DFT results

Compound, Symmetry, Method, Result
Zr4C3P, "P63/mmc, #194", r2SCAN, absorptive part ε2 of the interband dielectric function averaged from 800 to 2500 nm 19
Ru4O3F9, "P1, #1", r2SCAN shifted to the HSE06 gap, refractive index at 589 nm in a direction 56° from the b axis 3.32; refractive index at 589 nm in a direction 37° from the b axis 2.97; 589 nm refractive index for polarization 21° off the c-axis 3.70
barium niobium oxide (Ba3Nb2O7), "Cmmm, #65", r2SCAN+rVV10, Ba 5d projected DOS at the Fermi level (states/eV per Ba atom) 0.077; Nb 4d projected DOS at the Fermi level (states/eV per Nb atom) 1.09; O 2p projected DOS at the Fermi level (states/eV per O atom) 0.055
ordered AlSb0.5P0.5, "P-4m2, #115", r2SCAN+rVV10, E above hull 75 meV/atom; E_coh 3.87 eV per atom; calculated density 3.50 g/cm3; energy of formation including the spin-orbit interaction -0.408 eV per atom
CaLuO4B, "Pnma, #62", r2SCAN, b-axis electron effective mass 0.39 m_0; electron mass parallel to the c-axis 0.64 m_0; me*[100] 0.70 m_0
ZnN4H8Te, "P21, #4", HSE06, theoretical Eg 4.07 eV
Co2Al9, P21/c, r2SCAN, C46 3.9 GPa
Y-Cu-Ga compound Y2Cu6Ga, "P-3m1, #164", r2SCAN, Ga 4p PDOS per atom integrated over occupied states 2.9; centre of gravity of the occupied Ga 4p states with respect to the Fermi energy -2.75 eV
Mn-Cu-Zn compound Mn2CuZn12, "Pmmm, #47", r2SCAN, average volume of manganese atoms by Bader partitioning 13.5 Å³; average volume of copper atoms by Bader partitioning 13.5 Å³; average volume of zinc atoms by Bader partitioning 15.0 Å³
Fe-Co compound Fe3Co2, "I4/mmm, #139", r2SCAN, Fe 3d projected DOS at the Fermi level (states/eV per Fe atom) 0.33; Co 3d projected DOS at the Fermi level (states/eV per Co atom) 0.13
sodium neptunium oxide (Na3NpO4), "Fmmm, #69", r2SCAN shifted to the HSE06 gap, lowest photon energy with direct absorption coefficient α_dir ≥ 1 μm⁻¹ 3.22 eV; theoretical absorption edge offset above Eg 0.00 eV; lowest photon energy with direct absorption coefficient α_dir ≥ 10 μm⁻¹ 3.22 eV; coefficient of direct absorption for 589 nm light 0.00 per μm; theoretical maximum power conversion efficiency of a 0.5 μm thick solar cell from direct absorption 2.5 %
ScYCF2, "P3m1, #156", r2SCAN, electron eff. mass (ab plane) 0.56 m_0; electron mass parallel to the c-axis 1.1 m_0